Computed values

Calculations on Pd2SrBaP2 (11-20) (P-3m1, no. 164) (8.3 Å film) with mBEEF yield a mean density of states in a window of roughly ±0.2 eV centred on EF of 0.609 states/eV per atom.
Calculations on Sn2In2AuSb (11-20) (R-3m, no. 166) (10.7 Å film) with r2SCAN+SOC (remark: doubtful) yield a mean density of states in a window of roughly ±0.2 eV centred on EF of 0.493 states/eV per atom.
Calculations on a (110)-cut slab of Pt8V (about 12 Å thick) with DFT-PBEsol yield a mean density of states in a window of roughly ±0.2 eV centred on EF of 1.075 states/eV per atom.
Calculations on Al4Cr2Zr (101) (I4/mmm, no. 139) (3.9 Å film) with DFT-PBEsol yield a mean density of states in a window of roughly ±0.2 eV centred on EF of 0.625 states/eV per atom.
Calculations on Ir2RuY4 (R-3m, no. 166) with r2SCAN+D3(BJ) yield a mean density of states in a window of roughly ±0.2 eV centred on EF of 0.466 states/eV per atom.
Calculations on SnAlS2 (100) (I4/mcm, no. 140) (15.6 Å film) with optB86b-vdW yield a mean density of states in a window of roughly ±0.2 eV centred on EF of 0.159 states/eV per atom.
Calculations on a (101)-cut slab of CuNb2 (about 8 Å thick, with Li for the outermost Cu) with DFT-PBEsol yield a mean density of states in a window of roughly ±0.2 eV centred on EF of 0.971 states/eV per atom.
With DFT-r2SCAN, we obtain for Sc2Zr3Zn2 (R3m) (remark: doubtful: the average over energy may be far from the value at the Fermi level itself, and can even change the other way) a mean density of states in a window of roughly ±0.2 eV centred on EF of 0.510 states/eV per atom.
Calculations on Heusler AlPd2Sc (110) (6.7 Å film) with DFT-PBEsol yield a mean density of states in a window of roughly ±0.2 eV centred on EF of 0.657 states/eV per atom.
With r2SCAN+rVV10, we obtain for the (100) surface of MoNiSi (Pnma) (8.9 Å film) a mean density of states in a window of roughly ±0.2 eV centred on EF of 0.548 states/eV per atom.
Calculations on an isolated sheet of Sn2NbS6 (C2/m, no. 12) (2 layers) with HSE06+D3(BJ) yield a mean density of states in a window of roughly ±0.2 eV centred on EF of 0.171 states/eV per atom.
With DFT-PBEsol, we obtain for a (001)-cut slab of HfSi (about 8 Å thick, with Zr for the outermost Hf) a mean density of states in a window of roughly ±0.2 eV centred on EF of 0.859 states/eV per atom.
Calculations on the (101) surface of MnAl (P4/mmm) (6.4 Å film) with HISS yield a mean density of states in a window of roughly ±0.2 eV centred on EF of 0.294 states/eV per atom, a spin polarization near EF of -7.33 % and a largest local magnetic moment (spin contribution) of 4.038 μ_B.
Calculations on the (100) surface of HfRuPtSi2 (I-4m2) (7.9 Å film) with DFT-HSE06 yield a mean density of states in a window of roughly ±0.2 eV centred on EF of 0.388 states/eV per atom.
Calculations on TiTe (100) (Pnma, no. 62) (10.1 Å film) with DFT (LDA) yield a mean density of states in a window of roughly ±0.2 eV centred on EF of 1.093 states/eV per atom.
Calculations on Cu5AgNi2 (110) (Pmm2, no. 25) (6.2 Å film) with DFT-PBEsol yield a mean density of states in a window of roughly ±0.2 eV centred on EF of 0.594 states/eV per atom.
With MGGAC, we obtain for the (100) surface of TiTaNb (I4mm) (4.9 Å film) a mean density of states in a window of roughly ±0.2 eV centred on EF of 0.999 states/eV per atom.
Calculations on SnIn6Au2 (10-10) (P-3m1, no. 164) (12.1 Å film) with DFT-HSE06 (remark: doubtful) yield a mean density of states in a window of roughly ±0.2 eV centred on EF of 0.309 states/eV per atom.
Calculations on a (110)-cut slab of GaCuNiRh (about 8 Å thick, with Ag for the outermost Cu) with DFT-HSE06 (remark: doubtful) yield a mean density of states in a window of roughly ±0.2 eV centred on EF of 0.294 states/eV per atom.
Calculations on NiPt4Fe5 (Pmmm, no. 47) with DFT-HSE06 yield a mean density of states in a window of roughly ±0.2 eV centred on EF of 0.403 states/eV per atom, a spin polarization near EF of -53.00 % and a largest local magnetic moment (spin contribution) of 3.468 μ_B.
With DFT-HSE06, we obtain for L10 IrV (101) (P4/mmm, no. 123) (17.4 Å film) a mean density of states in a window of roughly ±0.2 eV centred on EF of 0.502 states/eV per atom.
Calculations on AgAuTiMg (110) (F-43m, no. 216) (6.8 Å film) with DFT-HSE06 yield a mean density of states in a window of roughly ±0.2 eV centred on EF of 0.649 states/eV per atom.
Calculations on Mn4FeNi5 (P4/mmm) with DFT-HSE06 yield a mean density of states in a window of roughly ±0.2 eV centred on EF of 0.138 states/eV per atom, a spin polarization near EF of 74.81 % and a largest local magnetic moment (spin contribution) of 4.044 μ_B.
Calculations on the (101) surface of Ti2VGe2 (P4/mbm) (9.3 Å film) with DFT-HSE06 yield a mean density of states in a window of roughly ±0.2 eV centred on EF of 0.424 states/eV per atom.
With DFT-r2SCAN, we obtain for the (10-11) surface of Ag7In6 (R-3m) (9.6 Å film) a mean density of states in a window of roughly ±0.2 eV centred on EF of 0.308 states/eV per atom.
Calculations on AlAgCoTi (110) (P4mm, no. 99) (16.1 Å film) with DFT-PBEsol yield a mean density of states in a window of roughly ±0.2 eV centred on EF of 0.817 states/eV per atom.
With HISS, we obtain for RhSr2 (311) (Fm-3m, no. 225) (10.9 Å film) (remark: doubtful: the cells may differ in a second way, such as a distortion that only some of them made, so their differences needn't come from the stated change) a mean density of states in a window of roughly ±0.2 eV centred on EF of 0.531 states/eV per atom.
With r2SCAN+SOC, we obtain for InLa4Te3 (100) (I4/mmm, no. 139) (9.6 Å film) a mean density of states in a window of roughly ±0.2 eV centred on EF of 0.468 states/eV per atom.
With MS-B86bl, we obtain for the (001) surface of Ti2Al (Pnma) (12.6 Å film) a mean density of states in a window of roughly ±0.2 eV centred on EF of 0.873 states/eV per atom.
Calculations on fcc Ir (Fm-3m) with v2-sregTM yield a mean density of states in a window of roughly ±0.2 eV centred on EF of 0.922 states/eV per atom and a mean magnitude of the group velocity on the Fermi surface of 7.791 10⁵ m/s.
Calculations on a (110)-cut slab of Cu4Pd4Mn (about 11 Å thick (on the ordered crystal's own axes), with Ag for the outermost Cu) with DFT-r2SCAN yield a mean density of states in a window of roughly ±0.2 eV centred on EF of 0.366 states/eV per atom, a spin polarization near EF of -12.26 % and a largest local magnetic moment (spin contribution) of 4.107 μ_B.
Calculations on Al2CoRu2 (001) (I4/mmm, no. 139) (14.0 Å film) with HISS yield a mean density of states in a window of roughly ±0.2 eV centred on EF of 0.243 states/eV per atom, a spin polarization near EF of 10.62 % and a largest local magnetic moment (spin contribution) of 2.424 μ_B.